monoclinic WTa31Li32O64 (Cm) by r2SCAN => ρ 9.63 g/cm3, energy relative to the most stable decomposition products 26 meV/atom, energy of cohesion 6.36 eV per atom
orthorhombic GaBiSe (Pnma), (001) face by r2SCAN+rVV10 => χ (semilocal DFT) 4.26 eV, ionisation energy I at the semilocal level 5.04 eV
rhombohedral InZr2N (R-3m), neutral nitrogen vacancy (V_N) by r2SCAN => net magnetic moment of the vacancy supercell relative to the pristine supercell 0.00 μ_B
Ca2MoO5 (C2) by G0W0 with the Bethe-Salpeter equation (from r2SCAN) => calculated optical band gap (G0W0-BSE) 3.44 eV, energy of the lowest-lying direct excitonic state at the G₀W₀+BSE level 3.44 eV, calculated exciton binding energy E_b accounted for in the optical band gap 1.80 eV
chalcopyrite SnBeP2, neutral beryllium vacancy (V_Be) by r2SCAN with the RPA's correction => RPA-corrected beryllium vacancy formation energy 3.94 eV
rhombohedral Bi2CaS4 (R-3m) by a calculation of effective masses (r2SCAN on HSE06+D3's structure, without spin-orbit coupling) => hole effective mass in the lightest direction 0.48 m₀, maximum eigenvalue of the hole effective-mass tensor 1.90 m₀, m*_DOS,h 0.65 m₀, separation ΔE between the top valence band and the next lower band at the hole band edge 1.38 eV, minimum splitting between the top two valence bands near the VBM 1.01 eV, absolute VBM offset between spin channels 0.00 eV
wurtzite-derived Mg2SbN3 by r2SCAN => magnetic moment per atom 0.0 Bohr magnetons per atom
Ba2GaGeP (P21/m) by HSE06 => calculated E_g (direct) 0.56 eV, calculated band gap in the presence of spin-orbit coupling 0.32 eV
monoclinic Hg3TeS2 (C2) by r2SCAN => ρ 7.71 g/cm3, energy relative to the most stable decomposition products 30 meV/atom, energy of cohesion 1.78 eV per atom
cubic PtRh3H (Pm-3m) by r2SCAN (remark: the magnetic order is undecided) => magnetic moment per atom 0.4 Bohr magnetons per atom
monoclinic Nb16CdCa7O32 (Cm), carriers: electrons by HSE06 => m_e* (HSE06, lightest direction) 2.86 m₀, m_e* (HSE06, heaviest direction) 5.13 m₀, assured electron density-of-states effective mass (HSE06) 2.95 m₀, electron complexity factor (HSE06) 1, assured electron complexity factor (HSE06) 1, minimum same-k energy spacing from the lowest conduction band to the next near the conduction band minimum in HSE06 0.55 eV
LiAuS (Fddd) by r2SCAN => magnetic moment per atom 0.0 Bohr magnetons per atom